compound  space group  method  remark  formation energy referenced to the P-3m1 phases of Ba$_{3}$Fe$_{2}$PbO$_{9}$ and Sr$_{3}$Fe$_{2}$PbO$_{9}$ [meV atom⁻¹]
BaSr2Fe2PbO9  P-3m1  r²SCAN  doubtful: the cell and its end members may not have kept one structure  8.412